DFT-r2SCAN run on non-crystalline In–Ga–Zn oxide with [In]:[Ga]:[Zn] = 4:1:1, O atom (bonded to 3 In and 1 Zn; 2.56 Å from the defect) at interstitial H (charge -1; as a hydroxyl; nearest metals Ga at 2.3 Å, In at 2.4 Å, In at 2.6 Å, Zn at 2.7 Å and In at 2.7 Å) (remark: such values missed their lab check; a learned potential made the glass; metals trap two of the electrons, and in HSE06 such forms are almost never as stable as charge +1; the sign means little, as η is near 1) finished: ¹⁷O quadrupolar coupling constant C_Q = -2.26 MHz, asymmetry parameter of the nuclear quadrupole interaction = 0.91
transition-state theory on HSE06-D3(BJ)//r²SCAN+rVV10 run on amorphous HfO2 with 6.7 OH per nm², pentakis(dimethylamido)tantalum adsorbed, 1.19 nm² cell, gas at 10 Pa (remark: not checked against measurements; a lower, reacted state exists; one patch of a glass that a learned potential made) finished: log10 of the equilibrium site occupancy (fraction of sites) by the intact molecule at 250 °C, neglecting reactions = -3.1
scalar-relativistic PBE0 run on isolated Tc⁰–Sb⁰ atom pair, ΔE = E_pair − ΣE_atom, lowest electronic state identified (remark: not checked against measurements) finished: interaction energy at a separation of 0.8 Å = 612.3 eV, interaction energy at a separation of 0.9 Å = 383.6 eV, interaction energy at a separation of 1 Å = 249.3 eV, interaction energy at a separation of 1.1 Å = 164.4 eV, interaction energy at a separation of 1.2 Å = 108.8 eV, interaction energy at a separation of 1.3 Å = 71.77 eV
HSE06-D3(BJ)//r²SCAN+rVV10 run on amorphous WO3 with 4.1 OH per nm² (a model of tungsten's native oxide), MoCl5 adsorbed on a full inhibitor layer of (dimethylamino)trimethylsilane (bound by SiMe3(NMe2) + H* → SiC3H9* + C2H7N; 2.7 per nm²), 1.46 nm² cell (remark: not checked against measurements; one patch of a glass that a learned potential made) finished: molecular adsorption energy (negative if bound) = -0.64 eV
ωB97M-V//ωB97X-D3(BJ) run on the gas-phase ion-pair formation e⁻ + tBuCHO → tBu⁺ + HCO⁻ + e⁻, parent molecule: 2,2-dimethylpropanal (remark: not checked against measurements) finished: reaction threshold energy from thermochemistry at 0 K = 9.66 eV
DFT-r2SCAN run on non-crystalline InGaZnO₄, In atom (bonded to 6 O; 3.96 Å from the defect) at an O vacancy (charge 0; the missing O was bonded to 2 Ga and 1 Zn; nearest metals Ga at 1.6 Å, Ga at 1.6 Å, Zn at 2.0 Å, Zn at 3.8 Å and In at 3.8 Å) (remark: not checked against measurements; a learned potential made the glass; with the core hole its sign may differ) finished: initial-state ΔBE(In 1s) vs. the In mean in the defect-free film = 0.39 eV, change in the atom's initial-state In 1s binding energy on introducing the defect = 0.08 eV
transition-state theory on r²SCAN-D4//PBE0-D3(BJ) run on gas-phase reaction GeMe3(iBu) → GeHMe3 + Me2C=CH2 (remark: not checked against measurements) finished: log10[k∞(200 °C)/s⁻¹] = -24.2, log10[k∞(300 °C)/s⁻¹] = -17.6, log10[k∞(400 °C)/s⁻¹] = -13.0
r²SCAN-D4/SMD//B3LYP-D4 run on rupture of the Si–N bond of Si(NHSiH₃)₂F-NHSiH₃ (a molecular model of silicon nitride) by a water molecule aided by the H₂PO₄⁻ anion under aqueous conditions, with 3 extra explicit water molecules and 1 M etchant, via an associative route (remark: this method missed its lab check; ωB97M-V's Si-N barriers are far below those from measured etch rates) finished: Gibbs free energy barrier at 25 °C (largest rise from the reactants or any preceding minimum) = 40.0 kJ mol⁻¹, log10 of the per-bond transition state theory rate in s⁻¹ at 25 °C in 1 M etchant = 5.8
PBE0-D3(BJ) run on gaseous IrF4 finished: central-atom-to-ligand Ir-F distance = 1.830 Å, intrinsic atomic orbital partial charge on the central iridium = 1.83 e, QTAIM charge on the central Ir = 2.10 e
r²SCAN+rVV10 run on amorphous SiBCN containing 8 atomic percent hydrogen (modeled as Si₂₈B₂₄N₅₄C₈H₁₀), one Ar atom, at one cell's bottleneck, in a ring of 3 Si, 4 B, 1 C and 6 N atoms, centred 1.37 Å from the nearest atom of the undisturbed glass, closest contact Ar to H 2.17 Å, at the transition state (remark: the glass is a bond-switching model) finished: q_Bader(Ar) = -0.03 e, largest atomic displacement u_max (glass atoms only) = 0.80 Å, host strain energy = 0.88 eV
ωB97M-V//ωB97X-D3(BJ) run on dissociative electron attachment to gas-phase Ni(CO)(PH₃) producing Ni(PH₃)⁻ and CO (remark: not checked against measurements; unsure, as CCSD(T) disagrees; the double hybrid and the other functionals disagree) finished: reaction threshold energy from thermochemistry at 0 K = 1.56 eV
ωB97M-V/C-PCM//B3LYP-D4 with no outer waters run on binding of C₂H₃O₂⁻ to [Zn(C₂H₃O₂)(H₂O)₅]⁺ in water to form [Zn(C₂H₃O₂)₂(H₂O)₄] and H₂O, ligand, in any protonation state: acetate (remark: the same calculation in ωB97M-V/SMD missed its lab check) finished: common logarithm of the equilibrium binding constant at 25 °C = 9.3
r²SCAN+rVV10 run on polar orthorhombic (Pca21) Hf0.5Zr0.5O2 with Gd on 6.25% of the cation sites and Ta on 6.25% of the cation sites, stress-free, one quasi-random Hf14Zr14Gd2Ta2O64 cell finished: effective number of nearest neighbors of Ta = 6.6, mean bond length of tantalum atoms = 2.045 Å, effective number of nearest neighbors of O = 3.4, mean bond length of oxygen atoms = 2.136 Å
RPBE-D3//r²SCAN+rVV10 run on TiCl4 adsorbed on bare wurtzite ZnO(10-10), coverage 0.75 per nm², reacted: split into TiCl3 (on O and Zn) and Cl (on Zn), 1 Ti-Cl bond opened (remark: not checked against measurements; other products may be lower) finished: reaction energy for chemisorption from the gas, with reaction at the surface (negative = exothermic) = -3.06 eV
r²SCAN+rVV10 run on Ruddlesden-Popper Sr₂TiO₄ with 1 Sr replaced by La and 1 Ti replaced by Al per 4 formula units, lowest arrangement found, stress-free, space group Pmm2, the ideal Ruddlesden-Popper cell's axes a ≤ b (remark: this method missed its lab check) finished: a-axis soft-mode frequency = 169 cm^-1, soft-mode frequency (E ∥ b) = 169 cm^-1, soft-mode frequency ωs in the c direction = 229 cm^-1, relative contribution of the soft mode to the lattice dielectric constant along a = 0.20, fractional soft-mode contribution to ε_ion along b = 0.20, relative contribution of the soft mode to the lattice dielectric constant along c = 0.35
DFT-PBEsol run on wurtzite GaN alloyed with Lu at 33.3% of the cation sites, (0001)-oriented film at -1% biaxial strain, single Ga₃₂Lu₁₆N₄₈ special quasirandom structure (remark: not checked against measurements) finished: lattice parameter a = 3.325 Å, c = 5.323 Å
binary-encounter-Bethe (BEB) theory on Hartree-Fock orbitals with an ωB97M-V threshold run on gaseous GaCl2(NSi2H6), name: dichloro(disilylamido)gallium (remark: not checked against measurements) finished: ⟨σ_ion v⟩ for Maxwellian electrons at kT_e = 2 eV = 2.8e-16 m³/s, ⟨σ_ion v⟩ for Maxwellian electrons at kT_e = 3 eV = 2.8e-15 m³/s, ⟨σ_ion v⟩ for Maxwellian electrons at kT_e = 5 eV = 2.1e-14 m³/s, ⟨σ_ion v⟩ for Maxwellian electrons at kT_e = 10 eV = 1.2e-13 m³/s
RPBE//rev-vdW-DF2 run on surface reaction Al(CH₃)₂F_ads → Al(CH₃)F_ads + CH₃_ads over Mo(111) (remark: this method puts whole depositions too far uphill) finished: reaction energy at infinite separation of the adsorbed species = 0.18 eV
ωB97X-D3(BJ) run on gaseous Rh(hfac)(CO)2⁺, doublet, cation of: dicarbonyl(hexafluoroacetylacetonato)rhodium finished: zero point energy (ZPE) = 2.336 eV
DFT (LDA) run on HfO₂:(Ta,N) in the polar Pca2₁ phase, 6.25% cation-site Ta and 3.12% anion-site N, fully relaxed (zero stress), one Hf₃₀Ta₂O₆₂N₂ SQS realization, single ferroelectric domain, Voigt axes 1 ∥ long lattice vector and 3 ∥ P counted from fluorite (remark: not checked against measurements) finished: e33 piezoelectric coefficient = -1.39 C m⁻², e31 piezoelectric coefficient = -1.43 C m⁻², e32 piezoelectric coefficient = -1.42 C m⁻², e15 piezoelectric coefficient = -0.22 C m⁻², e24 piezoelectric coefficient = 0.76 C m⁻²
DFT-HSE06 run on monoclinic gallium sesquioxide, Ga-site Sn, Wyckoff position 4i, 6-fold coordinated by O at 2.00 Å on average, Δμi = 0 for all elements (elemental references) (remark: not checked against measurements) finished: defect formation energy at mid-gap = 0.26 eV, most stable charge state with the Fermi level at midgap = 1 e, charge-state +1 formation energy (EF at the VB maximum) = -1.85 eV
r²SCAN+rVV10 run on Sn_BV_N centre in freestanding single-layer hexagonal BN (remark: such values missed their lab check) finished: donor level (0/+1) above Ev = -0.07 eV, ε(+1/0) − E_vac = -6.11 eV, acceptor level (-1/0) above Ev = 4.05 eV, ε(0/-1) − E_vac = -1.99 eV
optB88-vdW//rev-vdW-DF2 run on Ru(CO) adsorbate on Ru/Si-terminated RuSi(110) in the CsCl structure (remark: the same calculation in rev-vdW-DF2 missed its lab check) finished: formation energy taking Ru(s), CH₄(g), H₂O(g) and H₂(g) as the reference states = 2.42 eV
DFT-r2SCAN run on SiO2 (P3121), α-quartz structure, in shear on (0001) along [-12-10], other stresses relaxed (remark: this method missed its lab check; the functionals may not fail in the same way; the indices depend on the axes' setting, which may be turned 180° about c from the usual one; in r2SCAN an instability sets in before the peak; the crystal gives way abruptly) finished: ideal shear strength τ_max (first peak of true stress vs. strain) = 7.48 GPa
r²SCAN+rVV10//rev-vdW-DF2 run on the reaction CHNH2* → CHNH* + H* on Ru(10-15) (remark: the same calculation in rev-vdW-DF2 missed its lab check) finished: reaction barrier measured from the adsorbed reactant = 0.72 eV
DFT-r2SCAN run on amorphous gallium zinc oxide with an atomic Ga:Zn ratio of 1:1, H atom (neighbours Zn at 1.68 Å (which has 3 O), Ga at 2.08 Å (4 O); nearest O at 2.41 and 2.53 Å; H at 1.52 Å) with the most spin in its sphere at an O vacancy holding two H (charge +1; as two H on metals; the missing O was bonded to 2 Ga and 1 Zn; nearest metals Ga at 2.0 Å, Zn at 2.0 Å, Ga at 2.4 Å, Zn at 3.1 Å and Ga at 3.2 Å) (remark: a learned potential made the glass; the structure isn't a minimum in HSE06; this form is never the stable one in HSE06) finished: ¹H a_iso = 598 MHz, ¹H hyperfine coupling tensor principal component (smallest in magnitude) = 594 MHz, intermediate-magnitude principal value of the ¹H hyperfine tensor = 598 MHz, largest-magnitude principal value of the ¹H hyperfine tensor = 602 MHz
r²SCAN ΔSCF on r²SCAN+rVV10 geometries run on bare Si(100) p(2×2) surface with tilted dimers, C atom (bonded to H, N and 2 C; one of 2 alike) of intact adsorbed SiH3(NiPr2), adsorbate coverage of 0.85 per nm² (remark: not checked against measurements; at best metastable, as a reacted form is lower) finished: core-level C 1s binding-energy shift (relative to C bonded to H, N and 2 C in gaseous SiH3(NiPr2)) = -0.23 eV, initial-state part of the C 1s shift (relative to C bonded to H, N and 2 C in gaseous SiH3(NiPr2)) = 1.20 eV, final-state (screening) part of the C 1s shift (relative to C bonded to H, N and 2 C in gaseous SiH3(NiPr2)) = -1.43 eV
LAK on r²SCAN geometries run on non-crystalline In–Ga–Zn oxide with [In]:[Ga]:[Zn] = 2:1:1, O atom (bonded to 3 In and 1 Zn; 2.41 Å from the defect) at an O vacancy holding one H (charge -1; as H on metal; the missing O was bonded to 3 In and 1 Zn; nearest metals Zn at 1.8 Å, In at 2.2 Å, In at 2.7 Å, In at 2.8 Å and In at 3.4 Å) (remark: such values missed their lab check; a learned potential made the glass; it may ionize in a larger cell; metals trap two of the electrons, and in HSE06 such forms are almost never as stable as charge +1) finished: ¹⁷O quadrupolar coupling constant C_Q = -2.73 MHz
B3LYP-D4/C-PCM with no outer waters run on [Ni(HPO₄)(H₂O)₅] in water, octahedral, triplet, ligand bound by 1 phosphoryl O, protonated at phosphoryl O; ligand, in any protonation state: phosphate finished: maximum harmonic frequency ω_max = 3822 cm^-1
a collision-limit estimate on CCSD(T)//PBE0-D3(BJ) run on gas-phase reaction TiEt(OMe)3 → Ti(OMe)3 + Et (remark: not checked against measurements) finished: log10 of an upper bound on the high-pressure rate constant in s⁻¹ at 200 °C = -4.1, log10 of an upper bound on the high-pressure rate constant in s⁻¹ at 300 °C = 0.3, log10 of an upper bound on the high-pressure rate constant in s⁻¹ at 400 °C = 3.4
PBE0-D3(BJ)/SMD//B3LYP-D4 run on hydrolysis in aqueous acid (H₃O⁺) of the silicon–nitrogen bond of SiH₃-NHSiH₃ (a cluster representing hydrogen-rich nitride or polysilazane), 3 additional explicit waters, etchant concentration 1 mol/L, associative mechanism, alternative to the lowest-energy path located (remark: this method missed its lab check; rough, as a constrained structure stands in for a saddle; ωB97M-V's Si-N barriers are far below those from measured etch rates) finished: Gibbs free energy barrier at 25 °C (largest rise from the reactants or any preceding minimum) = 38.2 kJ mol⁻¹
ωB97M-V/SMD//B3LYP-D4 with no outer waters run on reaction [Fe(H₂O)₆]³⁺ + CH₃O₃S⁻ ⇌ [Fe(CH₃O₃S)(H₂O)₅]²⁺ + H₂O in aqueous solution, ligand, in any protonation state: methanesulfonate (remark: this method missed its lab check; the method's mean absolute error on like measurements is 8.1 log units) finished: common logarithm of the equilibrium binding constant at 25 °C = 6.2, ΔG°_rxn(25 °C) = -35.5 kJ mol⁻¹